First-principles data

PBEsol+DMFT predicts that MnNi3 (P63/mmc) has a largest local d moment surviving at long times in the paramagnet of 3.460 Bohr magnetons and a max. instantaneous d moment of 3.638 Bohr magnetons. hybrid DFT (HSE06) gives β-diuranium trinitride a highest spin magnetic moment among all atomic sites of 1.251 Bohr magnetons. hybrid DFT (HSE06) predicts that the Ga_i^0 defect in Ga6P2AsSb3 (P1) (24 atoms per supercell, pure elements as reference) (remark: doubtful: it includes the strain energy of another functional's geometry) has an E_form of 2.2 eV. DFT (r2SCAN) predicts that the (010) surface of Zr2NiCu (P21/m) (4.1 Å film) has a mean distance to the closest neighbouring atom of 2.493 Å, a slab thickness d between the centres of the outermost atoms of 2.144 Å and a minimum nearest-neighbour distance of 2.450 Å. hybrid DFT (HSE06) gives Ta2W2C3Si (C2/m) (remark: doubtful: it includes the strain energy of another functional's geometry) an E_form of 0.0 eV/atom. hybrid DFT (HSE06) predicts that the (100) surface of PbSn2Te3 (Immm) (9.0 Å film) has an ionization potential of 4.7 eV. r2SCAN+SOC gives CsCuS(100) (Cmcm) (5.3 Å thick film) an ionization potential of 2.1 eV. r2SCAN+rVV10 gives Rh substituting for Pd in LaPd2F8 (C2/m) (1 in 6) (remark: doubtful: the cells may be in different spin or electronic states, so their differences needn't come from the stated change) a substitution energy of -1.3 eV. MACE-MPA-0 (machine-learned potential) predicts that ordered ScInTe1.75Se0.25 (R3m) has a Hill shear modulus of 17.51 GPa, an aggregate Young's modulus Y (VRH) of 43.42 GPa, a c11 of 52.01 GPa, a c12 of 14.41 GPa, a c13 of 16.19 GPa and a c33 of 52.60 GPa. DFT (r2SCAN) gives MgScZr2C (P4/mmm) a density of states within about 0.4 eV of the Fermi energy of 0.582 states/eV per atom. r2SCAN+SOC gives the Au_Ti defect in Ti2ZnN MAX phase (1 out of 16) a density of states within about 0.4 eV of the Fermi energy of 0.487 states/eV per atom. TASK predicts that the Sb_Mo defect (5-fold site) in TlMo2O2Cl7 (P-1) (1 out of 8) has a net μ_spin per cell of 7.01 Bohr magnetons and a highest spin magnetic moment among all atomic sites of 0.996 Bohr magnetons. hybrid DFT (HSE06) gives MgRuCoGe (F-43m) a density of states within about 0.2 eV of the Fermi energy of 0.257 states/eV per atom and a mean carrier speed at the Fermi energy of 8.651 10⁵ m/s. DFT-PBEsol gives the Mn_Au^0 defect (site 3 of 5) in MnAu12Ag3 (P4/mmm) (supercell size: 32 atoms) a density of states within about 0.4 eV of the Fermi energy of 0.350 states/eV per atom, an electron spin polarization in an energy window around E_F of -9.16 %, a net μ_spin per cell of 12.89 Bohr magnetons and a highest spin magnetic moment among all atomic sites of 4.159 Bohr magnetons. DFT (r2SCAN) predicts that Cd4S3Te (P-4m2) has a calculated largest E_g near the Fermi energy of 0.971 eV and a calculated gap between the highest occupied and lowest unoccupied levels of 0.971 eV. DFT-PBEsol gives the Au_Mg defect (site 2 of 2) in Mg2ZnWO6 (R3) (1 out of 8) a substitution energy of 7.6 eV.